Simulation summary

DyCu4Ga8 in I4/mmm, interstitial H by DFT-r2SCAN (remark: 4f moments left out) → binding energy of a single interstitial H atom -0.96 eV, relaxation volume of one H interstitial 4.6 Å3, net spin moment change of the simulation cell after inserting one hydrogen atom 0.00 μ_B
LaIrO3 in Pnma, interstitial H by DFT-r2SCAN → binding energy of a single interstitial H atom -1.59 eV, relaxation volume of one H interstitial 7.0 Å3, net spin moment change of the simulation cell after inserting one hydrogen atom 1 μ_B
TiPd4In3 in I4/mmm, interstitial H by DFT-r2SCAN → binding energy of a single interstitial H atom -0.55 eV, relaxation volume of one H interstitial 4.1 Å3, net spin moment change of the simulation cell after inserting one hydrogen atom 0.00 μ_B
MnP-type NiSi in Pnma, no. 62, H interstitial defect by DFT-r2SCAN → binding energy of a single interstitial H atom -1.03 eV, relaxation volume of one H interstitial 3.3 Å3, net spin moment change of the simulation cell after inserting one hydrogen atom 0.00 μ_B
NiRhAs in Pnma, no. 62, H interstitial defect by DFT-r2SCAN → binding energy of a single interstitial H atom -0.94 eV, relaxation volume of one H interstitial 4.3 Å3, net spin moment change of the simulation cell after inserting one hydrogen atom 0.00 μ_B
In$_{2}$Te in P$\bar{3}$m1, no. 164, H interstitial defect by r2SCAN+rVV10 → binding energy of a single interstitial H atom -0.83 eV, relaxation volume of one H interstitial 10.3 Å3, net spin moment change of the simulation cell after inserting one hydrogen atom 0.00 μ_B
Sc$_{3}$InN$_{2}$ in P6$_{3}$/mmc, no. 194, H interstitial defect by DFT-r2SCAN → binding energy of a single interstitial H atom 0.15 eV, relaxation volume of one H interstitial 2.2 Å3, net spin moment change of the simulation cell after inserting one hydrogen atom 0.00 μ_B
LaMg$_{4}$In$_{2}$ in Pnnm, no. 58, H interstitial defect by DFT-r2SCAN → binding energy of a single interstitial H atom -0.03 eV, relaxation volume of one H interstitial 4.7 Å3, net spin moment change of the simulation cell after inserting one hydrogen atom 0.00 μ_B
HfSi2O6 in C2/c, interstitial H by DFT-r2SCAN → binding energy of a single interstitial H atom -2.42 eV, relaxation volume of one H interstitial 2.3 Å3, net spin moment change of the simulation cell after inserting one hydrogen atom 1 μ_B
Hf$_{4}$N$_{5}$ in I4/m, no. 87, H interstitial defect by DFT-r2SCAN → binding energy of a single interstitial H atom 0.14 eV, relaxation volume of one H interstitial 0.3 Å3, net spin moment change of the simulation cell after inserting one hydrogen atom 0.00 μ_B
SmPdIn in P-62m, interstitial H by DFT-r2SCAN (remark: 4f moments left out) → binding energy of a single interstitial H atom 0.47 eV, relaxation volume of one H interstitial 3.9 Å3, net spin moment change of the simulation cell after inserting one hydrogen atom 0.00 μ_B
Th$_{4}$Pd$_{15}$Zn in P4/mmm, no. 123, H interstitial defect by DFT-r2SCAN → binding energy of a single interstitial H atom 0.05 eV, relaxation volume of one H interstitial 2.9 Å3, net spin moment change of the simulation cell after inserting one hydrogen atom 0.00 μ_B
Hf$_{8}$N$_{5}$ in P$\bar{4}$m2, no. 115, H interstitial defect by DFT-r2SCAN → binding energy of a single interstitial H atom 0.32 eV, relaxation volume of one H interstitial -0.4 Å3, net spin moment change of the simulation cell after inserting one hydrogen atom 0.00 μ_B
Pd$_{21}$Pb$_{2}$P$_{6}$ in Fm$\bar{3}$m, no. 225, H interstitial defect by DFT-r2SCAN → binding energy of a single interstitial H atom -0.40 eV, relaxation volume of one H interstitial 4.0 Å3, net spin moment change of the simulation cell after inserting one hydrogen atom 0.00 μ_B
Hf5ZrC4 in C2/m, interstitial H by DFT-r2SCAN → binding energy of a single interstitial H atom 0.68 eV, relaxation volume of one H interstitial 1.3 Å3, net spin moment change of the simulation cell after inserting one hydrogen atom 0.00 μ_B
In$_{3}$AlN$_{4}$ in Cm, no. 8, H interstitial defect by DFT-r2SCAN (remark: may include the filling of a band) → binding energy of a single interstitial H atom -0.74 eV
Ca$_{2}$GaSn in Amm2, no. 38, H interstitial defect by DFT-r2SCAN → binding energy of a single interstitial H atom 0.25 eV, relaxation volume of one H interstitial 0.7 Å3, net spin moment change of the simulation cell after inserting one hydrogen atom 0.00 μ_B
Ba$_{4}$AlSi$_{3}$ in Pmm2, no. 25, H interstitial defect by DFT-r2SCAN → binding energy of a single interstitial H atom 0.75 eV, relaxation volume of one H interstitial 3.5 Å3, net spin moment change of the simulation cell after inserting one hydrogen atom -1.89 μ_B
Co6AlGe in P4/mmm, interstitial H by DFT-PBEsol → binding energy of a single interstitial H atom 0.42 eV, relaxation volume of one H interstitial -1.5 Å3, net spin moment change of the simulation cell after inserting one hydrogen atom -4.61 μ_B
SrAl$_{2}$O$_{4}$ in P2$_{1}$, no. 4, H interstitial defect by DFT-r2SCAN → binding energy of a single interstitial H atom -2.23 eV, relaxation volume of one H interstitial 1.4 Å3, net spin moment change of the simulation cell after inserting one hydrogen atom 1 μ_B
HoPdGa4 in Cmcm, interstitial H by BEEF-vdW (remark: 4f moments left out) → binding energy of a single interstitial H atom -0.75 eV, relaxation volume of one H interstitial 6.8 Å3, net spin moment change of the simulation cell after inserting one hydrogen atom 0.00 μ_B
MgIn$_{2}$SnAs$_{4}$ in I$\bar{4}$2m, no. 121, H interstitial defect by DFT-r2SCAN → binding energy of a single interstitial H atom -1.49 eV, relaxation volume of one H interstitial 21.7 Å3
Nb14S5 in Pnma, interstitial H by DFT-r2SCAN → binding energy of a single interstitial H atom 0.28 eV, relaxation volume of one H interstitial 1.6 Å3, net spin moment change of the simulation cell after inserting one hydrogen atom 0.00 μ_B
CsCl-type RhZn, H interstitial defect by DFT-r2SCAN → binding energy of a single interstitial H atom -0.14 eV, relaxation volume of one H interstitial 3.2 Å3, net spin moment change of the simulation cell after inserting one hydrogen atom 0.00 μ_B